[revPBE] Mg3Cd2Se2Te3 (Cm, no. 8): formation energy = -0.81 eV/atom
[GGA-PBE] Zn2CdMg3Se6 (P3m1, no. 156): elastic Debye temperature = 234.7 K
[PBE0@PBE] Ge2Bi2Te5 (Cm, no. 8), +2% equibiaxial strain in (100), other strain components zero (remark: doubtful: the step to a band edge, which was taken from another method's bands, may not hold here): calculated band gap = 1.27 eV
[GGA-PBEsol] Sn3Ge5 (P-43m, no. 215): formation energy = 0.04 eV/atom
[GGA-PBEsol] GeSiN2O (Cm, no. 8), (001) plane strained biaxially by +2%: hole mass (harmonic mean over directions) = 2.101 m_e, mean in-plane stress, positive in tension = 5.802 GPa
[GGA-PBEsol] Cd3PBi (Cmme, no. 67), at 0.5 gigapascals (remark: doubtful): density of states within about 0.2 eV of the Fermi level = 0.334 states/eV per atom
[Stillinger-Weber (force field)] ZnCd3Se4 (Cm, no. 8): bulk modulus = 57 GPa
[HSE06@PBE] ZnCd2MgS4 (Cm, no. 8), in the unit cell of MgCd2ZnSe4: calculated band gap = 2.20 eV
[PET-MAD-S 1.6 (machine-learned potential)] InGa2YN4 (P2/m, no. 10): formation energy = -0.52 eV/atom
[GGA-PBE] MnScSi (P-62m, no. 189), opposite spins on successive (0001) layers: volume = 15.7 Å³/atom
[WC] Mg2HfSiO6 (Cc): calculated smallest direct gap = 4.800 eV
[r2SCAN meta-GGA] Cd2V2O7 (C2/m): magnetic moment = 0.00 μB/atom